PBEsol predicts that orthorhombic AgCu2O4 [Imma, orthorhombic] has a reflectance at 589 nm of 39.83 %, a n at 589 nm of 2.588, a 589 nm extinction coefficient of 2.081, a n at 193 nm of 1.512 and a 193 nm extinction coefficient of 1.314.
r²SCAN predicts that orthorhombic Fe5Al3 [Cmmm, orthorhombic] (+0.75% uniaxial strain along [001]) (remark: doubtful: it relaxed to a cell whose proportions differ from the given one's by over 8%) has a reflectance at 589 nm of 50.27 %, a n at 589 nm of 3.003, a 589 nm extinction coefficient of 2.852, a n at 193 nm of 1.887 and a 193 nm extinction coefficient of 2.024.
SOGGA11 predicts that WTe2 [Cmce] has a reflectance at 589 nm of 52.80 %, a n at 589 nm of 3.205, a 589 nm extinction coefficient of 3.079, a n at 193 nm of 2.038 and a 193 nm extinction coefficient of 2.008.
r²SCAN predicts that monoclinic Ru3Ni2Al5 [P2/m, monoclinic] has a reflectance at 589 nm of 51.37 %, a n at 589 nm of 2.755, a 589 nm extinction coefficient of 2.926, a n at 193 nm of 2.522 and a 193 nm extinction coefficient of 1.754.
r²SCAN predicts that tetragonal NbFeGa5 [P4/mmm, tetragonal] (on the lattice of ZrFeGa5) has a reflectance at 589 nm of 48.68 %, a n at 589 nm of 3.112, a 589 nm extinction coefficient of 2.711, a n at 193 nm of 1.226 and a 193 nm extinction coefficient of 3.058.
r²SCAN predicts that rhombohedral Y2Zn17 [R-3m, rhombohedral] (+2.4% biaxial strain in the (0001) plane, other dimensions held) has a reflectance at 589 nm of 64.00 %, a n at 589 nm of 4.097, a 589 nm extinction coefficient of 4.421, a n at 193 nm of 0.423 and a 193 nm extinction coefficient of 2.094.
r²SCAN predicts that tetragonal In3GaAs3Bi [P4/mmm, tetragonal] has a reflectance at 589 nm of 65.82 %, a n at 589 nm of 4.126, a n at 193 nm of 1.118 and a 193 nm extinction coefficient of 1.798.
PBEsol predicts that tetragonal ScCoC2 [P4/nmm, tetragonal] has a reflectance at 589 nm of 52.25 %, a n at 589 nm of 2.819 and a n at 193 nm of 1.578.
r²SCAN gives tetragonal Cd5Al2 [I4/mmm, tetragonal] (at 2.5 GPa) a reflectance at 589 nm of 76.18 %, a n at 589 nm of 3.088, a 589 nm extinction coefficient of 5.928, a n at 193 nm of 0.203 and a 193 nm extinction coefficient of 1.793.
r²SCAN predicts that tetragonal IrAlO4 [I41md, tetragonal] (at 2.5 GPa) has a reflectance at 589 nm of 27.96 %, a n at 589 nm of 2.263, a 589 nm extinction coefficient of 1.385, a n at 193 nm of 2.389 and a 193 nm extinction coefficient of 0.933.
PBEsol predicts that SnGeP2 [I-42d] has a reflectance at 589 nm of 53.74 %, a n at 589 nm of 3.558, a 589 nm extinction coefficient of 3.161, a n at 193 nm of 0.973 and a 193 nm extinction coefficient of 2.410.
mBEEF predicts that CdIn2HfO6 [P-6m2] has a reflectance at 589 nm of 11.29 %, a n at 589 nm of 2.001, a 589 nm extinction coefficient of 0.130, a n at 193 nm of 2.024 and a 193 nm extinction coefficient of 0.704.
r²SCAN gives tetragonal MnNiZn6 [I4/mmm, tetragonal] (at 12 GPa) a reflectance at 589 nm of 58.64 %, a n at 589 nm of 1.992, a 589 nm extinction coefficient of 3.211, a n at 193 nm of 1.023 and a 193 nm extinction coefficient of 2.308.
r²SCAN predicts that Ba3Sc2O7 [I4/mmm] has a reflectance at 589 nm of 1.318 %, a n at 589 nm of 1.134, a 589 nm extinction coefficient of 0.207, a n at 193 nm of 2.459 and a 193 nm extinction coefficient of 0.745.
r2SCAN+rVV10 gives orthorhombic In2Al2SbAs3 [Cmmm, orthorhombic] a reflectance at 589 nm of 51.63 %, a n at 589 nm of 4.928, a n at 193 nm of 1.083 and a 193 nm extinction coefficient of 2.280.
PBEsol predicts that rhombohedral silver bismuth selenide [R-3m, rhombohedral] has a reflectance at 589 nm of 68.96 %, a n at 589 nm of 5.922, a 589 nm extinction coefficient of 5.330, a n at 193 nm of 1.127, a 193 nm extinction coefficient of 1.426 and an onset energy of strong light absorption (abs. coeff. 10/μm) of 1.247 eV.
TPSS gives orthorhombic WO2 (tungsten dioxide) [Pbca, orthorhombic] a reflectance at 589 nm of 30.26 %, a n at 589 nm of 2.881, a 589 nm extinction coefficient of 1.210, a n at 193 nm of 1.693 and a 193 nm extinction coefficient of 0.952.
HSE06+BSE predicts that Y2Ga4AlBN8 [Amm2] has a reflectance at 589 nm of 20.86 % and a n at 589 nm of 2.681.
PBEsol gives Sc4AlInSi4 [P4/m] a reflectance at 589 nm of 52.96 %, a n at 589 nm of 3.963, a 589 nm extinction coefficient of 3.011, a n at 193 nm of 1.427 and a 193 nm extinction coefficient of 2.657.
r2SCAN+rVV10 predicts that monoclinic FeTi2Si2 [C2/m, monoclinic] (-3% biaxial strain in the (001) plane) has a reflectance at 589 nm of 53.88 %, a n at 589 nm of 3.353, a 589 nm extinction coefficient of 3.184, a n at 193 nm of 2.031 and a 193 nm extinction coefficient of 2.073.
r2SCAN+rVV10 gives monoclinic GaSb3S3Te3 [Pm, monoclinic] (-0.5% uniaxial strain along [010]) a reflectance at 589 nm of 53.96 %, a n at 589 nm of 4.629, a 589 nm extinction coefficient of 2.921, a n at 193 nm of 1.198 and a 193 nm extinction coefficient of 1.723.
PBEsol gives monoclinic Sr2HfAsO6 [P21/c, monoclinic] a reflectance at 589 nm of 11.56 %, a n at 589 nm of 2.030, a 589 nm extinction coefficient of 0.019, a n at 193 nm of 2.685 and a 193 nm extinction coefficient of 1.260.
PBEsol predicts that tetragonal Ga4NPAs2 [P-4m2, tetragonal] has a reflectance at 589 nm of 33.43 %, a n at 589 nm of 3.496, a 589 nm extinction coefficient of 0.891, a n at 193 nm of 1.492 and a 193 nm extinction coefficient of 2.659.
HSE06 predicts that Rb2SbSeCl5 [I4mm] has a reflectance at 589 nm of 9.483 %, a n at 589 nm of 1.885, a 589 nm extinction coefficient of 0.079, a n at 193 nm of 2.349 and a 193 nm extinction coefficient of 0.149.
MS0 gives rhombohedral Ti3Nb3Au2 [R32, rhombohedral] a reflectance at 589 nm of 68.24 %, a n at 589 nm of 2.823, a 589 nm extinction coefficient of 4.575, a n at 193 nm of 1.435 and a 193 nm extinction coefficient of 2.371.
PBEsol gives TaW2Al6 [C222] a reflectance at 589 nm of 48.80 %, a n at 589 nm of 2.527, a 589 nm extinction coefficient of 2.702, a n at 193 nm of 1.776 and a 193 nm extinction coefficient of 3.343.
TM predicts that Si2S3 [P-31m] has a reflectance at 589 nm of 29.31 %, a n at 589 nm of 3.306, a 589 nm extinction coefficient of 0.407, a n at 193 nm of 2.464 and a 193 nm extinction coefficient of 2.622.
r²SCAN gives rhombohedral Co2In3MnS8 [R-3m, rhombohedral] a reflectance at 589 nm of 20.83 %, a n at 589 nm of 2.573, a 589 nm extinction coefficient of 0.483, a n at 193 nm of 2.199 and a 193 nm extinction coefficient of 1.724.
PBEsol predicts that cubic Ti2Co6B [Fm-3m, cubic] has a reflectance at 589 nm of 66.30 %, a n at 589 nm of 5.301, a 589 nm extinction coefficient of 4.818, a n at 193 nm of 1.300 and a 193 nm extinction coefficient of 2.262.
r²SCAN gives orthorhombic Ta3Co5 [Cmmm, orthorhombic] a reflectance at 589 nm of 56.93 %, a n at 589 nm of 4.458, a 589 nm extinction coefficient of 3.407, a n at 193 nm of 1.181 and a 193 nm extinction coefficient of 2.792.
G0W0+BSE predicts that Mg3CdS4 [P-43m] has a reflectance at 589 nm of 13.80 % and a n at 589 nm of 2.182.
PBEsol gives hexagonal VGe2 (vanadium digermanide) [P6222, hexagonal] a reflectance at 589 nm of 50.20 %, a n at 589 nm of 4.044, a n at 193 nm of 1.290 and a 193 nm extinction coefficient of 3.325.